aqueous W-O scission with HF2⁻ as the etching species (WO2(OH)-OWO2OH cluster for WO3) (1 further explicit water, etchant at 1 mol/L, an alternative to the lowest path found, direct path with no adduct) was studied in ωB97M-V/SMD//B3LYP-D4 (remark: this method missed its lab check; the metal has fewer neighbors than in many solids, so may react far more easily than its film; the metal may hold too few waters; with so few waters the barrier may be far off; ωB97M-V's barriers on metals are below measured ones; forms with a further bridge, which can be much lower, were left out), where its Gibbs free energy barrier at 25 °C (largest rise from the reactants or any preceding minimum) equals 13.0 kJ mol⁻¹. Within ωB97M-V/SMD//B3LYP-D4, the aqueous Al(OH)F(H2O)-OAl(OH)2(H2O) + HF + H3O⁺ reaction (Al–O cleavage, Al2O3 cluster model) (3 further explicit waters, etchant at 1 mol/L, its parts already together, a path on which the metal first binds the new group) (remark: this method missed its lab check; the metal has fewer neighbors than in many solids, so may react far more easily than its film; the metal may hold too few waters; ωB97M-V's barriers on metals are below measured ones; forms with a further bridge, which can be much lower, were left out) is found to have a Gibbs free energy barrier at 25 °C (largest rise from the reactants or any preceding minimum) of 37.3 kJ mol⁻¹ and a log10 of the pseudo-first-order Eyring rate constant per bond in s⁻¹ at 25 °C and 1 mol/L preassociated etchant of 6.3. the aqueous oxidation of the Si-Si bond of Si(NH2)3-SiH3 (a cluster model of silicon-rich nitride) by H2O2 (3 further explicit waters, etchant at 1 mol/L, multistep oxidation) was studied in LC-ωPBE-D3(BJ)/SMD//B3LYP-D4 (remark: this method missed its lab check), where its Gibbs free energy barrier at 25 °C (largest rise from the reactants or any preceding minimum) equals 63.0 kJ mol⁻¹ and its lg(k/s⁻¹) per bond from Eyring theory at 25 °C and c(etchant) = 1 mol/L equals 1.8. cleavage of the Ge-Ge linkage in the Ge cluster model Ge(GeH3)2(OH)-GeH3 by aqueous F⁻ together with NH4⁺ (3 further explicit waters, etchant at 1 mol/L, its parts already together, an alternative to the lowest path found, associative path) was studied in PBE0-D3(BJ)/SMD//B3LYP-D4 (remark: this method missed its lab check; rough, as a constrained structure stands in for a saddle; ωB97M-V's barriers for Ge and SiGe are far above those from measured etch rates), where its Gibbs free energy barrier at 25 °C (largest rise from the reactants or any preceding minimum) equals 127.1 kJ mol⁻¹.